With r2SCAN meta-GGA, we obtain for FeCo2NiB2 [Cm, no. 8] an electronic density of states near the Fermi level (within about 0.4 eV) of 0.679 states/eV per atom, a spin polarisation near the Fermi level of -62.14 % and a maximum local spin moment of 2.467 Bohr magnetons.
In the lab, HfN (Fm-3m) shows a work function of 3.7 eV. Calculations on a (001)-oriented surface of rock-salt hafnium nitride [Fm-3m, no. 225] (11.3 Å thick) with DFT (PBEsol) yield a WF of 2.3 eV.
With DFT (PBE), we obtain for KNiS2 [C2/c] an atomic volume of 24 Å3/atom.
Calculations on Hf3N2O3 [Cmcm] with MACE-MPA-0+D3(BJ) (machine-learned potential) yield a formation energy of -2.9 eV/atom.